According to DFT (r2SCAN), CdS (R3m) (at 1.5 GPa) has a calculated band gap of 1.7 eV. Measurements on CdS (phase not stated) at ambient pressure find a band gap of 2.42 eV (direct, bulk).
According to SCAN, Al4B3P3As4 (R3m) (+1.5% uniaxial strain along [0001], other dimensions held) has an effective mass of electrons of 0.32 m0.
According to AM05, HfRhCoGa (F-43m) has a net magnetic moment μ of 0.2 μB per atom.
At the DFT-PBEsol level, ordered Sn0.25Si0.75S2 (C2) shows an effective mass of electrons of 0.47 m0.
According to DFT (LDA), AgBiTe2 (P4/mmm) has a formation energy per atom of 0.0 eV/atom.
At the rVV10 level, Er2CCl2 (P-3m1) (remark: doubtful: the gap is so narrow that the bands may be inverted) shows a harmonic mean of the directional hole effective masses of 1.004 m0.
According to r²SCAN+D3(BJ), Hf3S4Te2 (P3m1) has an average DOS within approximately ±0.2 eV of the Fermi level of 0.191 states/eV per atom.
At the PET-OMat-S (machine-learned potential) level, NdZnIn3 (I4mm) shows a bulk elastic modulus of 53 GPa.